Simulation summary

crystal & symmetry & system & functional & remark & result \\
\hline
CoP$_{2}$O$_{6}$ & P$\bar{3}$1m, trigonal & on the lattice of CoAs2O6 & r²SCAN & - & mean nearest-neighbour distance 1.820 angstrom; average nearest-neighbor distance at the 6-coordinate P site 1.769 angstrom \\
Ti$_{2}$AlN & P6$_{3}$/mmc, hexagonal & -1% uniaxial strain along [1-100] & PBEsol & without LO-TO splitting & top zone-centre optical mode 629 cm-1 \\
CuAgCoBr$_{4}$ & I$\bar{4}$, tetragonal & - & LDA+U & - & maximum site-projected spin moment 2.625 μ_B \\
Ta2NbAsP2 & Amm2 & -2% uniaxial strain along [001] & rev-vdW-DF2 & - & volume 16.3 Å3/atom \\
CaP$_{4}$ & P2$_{1}$/c, monoclinic & - & r2SCAN+D4 & - & harmonic mean of the directional hole effective masses 0.570 mₑ \\
KNO$_{3}$ & R3m, rhombohedral & +1% biaxial strain in the (10-10) plane, other dimensions held & PBEsol & - & m$_{e}$* 2.58 mₑ \\
TaRu$_{2}$Sb & P4/mmm, tetragonal & on the lattice of HfRu2Sb & PBEsol & - & resistivity–mean free path product in the basal plane 13.12 10⁻¹⁶ Ω m²; ρλ product along [001] 4.671 10⁻¹⁶ Ω m² \\
TiAuIn2 & P4/mmm & - & r2SCAN+SOC & - & formation enthalpy -0.29 eV/atom \\
Na$_{2}$TiO$_{3}$ & C2/c, monoclinic & - & r²SCAN & - & volume 13.2 Å3/atom \\
Ga$_{6}$P$_{2}$As$_{3}$Sb & P$\bar{4}$m2, tetragonal & +3% biaxial strain in the (001) plane & AK13 & - & calculated E$_{g}$ (direct) 1.119 eV \\
Sc$_{3}$In$_{2}$Al$_{2}$N$_{7}$ & R$\bar{3}$m, rhombohedral & - & PBEsol & doubtful & orientationally averaged electronic relative permittivity ε$_{r}$,∞ 9.224; directionally averaged long-wavelength refractive index 3.037 \\
HfWSSe3 & P3m1 & - & HSE06 & - & near-Fermi-level density of states (DOS, window half-width ≈ 0.2 eV) 0.146 states/eV per atom \\
Li$_{2}$AgBiI$_{6}$ & R3, rhombohedral & - & DD-RSH-CAM+SOC & - & calculated E$_{g}$ (direct) 2.882 eV \\
BiZn$_4$CsAs$_2$ & P4/mmm & uniaxial [001] strain of +2% & PBEsol & without LO-TO splitting & top zone-centre optical mode 211 cm-1 \\
FeIr$_{3}$ & P4/mmm, tetragonal & +3.6% biaxial strain in the (110) plane & PBEsol & - & magnetization M 0.00 Bohr magnetons per atom \\
MgLa2GeO6 & R-3 & at 5 GPa & G0W0+BSE & doubtful & E$_{b}$^exc of the direct-exciton ground state 0.500 eV; excitation energy of the lowest-lying bright excitonic state 6.434 eV; refractive index n at 589 nm with electron-hole interaction 2.071 \\
W$_{2}$RhAl & I4/mmm, tetragonal & - & HSE06 & - & calculated E$_{g}$ 0.00 eV \\
Pb$_{3}$HgS$_{4}$ & P4/mmm, tetragonal & - & PET-OMat-S (machine-learned potential) & - & lowest ω$_{opt}$(Γ) (< 0 if imaginary) -46.03 cm-1 \\
Y$_{2}$Sc$_{2}$O & P4/mmm, tetragonal & - & AM05 & - & volume 21.0 Å3/atom \\
Pd$_{2}$CuGa & P4/mmm, tetragonal & - & AM05 & - & volume 13.5 Å3/atom \\
Hf$_{2}$GaSb$_{3}$ & P$\bar{4}$m2, tetragonal & at 6 GPa & WC & - & near-Fermi-level density of states (DOS, window half-width ≈ 0.2 eV) 0.343 states/eV per atom \\
hcp Ni & - & - & HSE06 & doubtful: the cell isn't fully relaxed; without LO-TO splitting & top zone-centre optical mode 298 cm-1 \\
YPd & Cmcm, orthorhombic & +1.2% uniaxial strain along [010] & MACE-MPA-0 (machine-learned potential) & without LO-TO splitting & top zone-centre optical mode 139 cm-1 \\
GeSi$_{5}$ & Imm2, orthorhombic & - & r²SCAN & - & a-axis lattice constant 3.873 angstrom; cell length b 11.62 angstrom; c 5.477 angstrom; theoretical density 2.871 g cm⁻³; mean nearest-neighbour distance 2.362 angstrom \\